optB88-vdW gives an orthorhombic Ag2Nb3Se6Te(010) slab (space group Amm2) (5.1 Å slab) a vacuum work function of 5.02 eV.

DFT (PBEsol) predicts that a rhombohedral BKS2(10-11) slab (space group R-3c) (10.7 Å slab) has an electron affinity χ of 2.82 eV.